Simulation summary

formula & case & theory & H–C distance (bond formed in the reaction) [angstrom] & Mayer bond order (MBO) of the H–C bond created during the reaction \\
\hline
initial complex formed between Al(CH3)2Cl and CH3CH2OH in the gas phase before protolytic cleavage to Al(CH3CH2O)(CH3)Cl and CH4 & in the singlet electronic state & ωB97X-D3(BJ) & 2.92 & 0.00 \\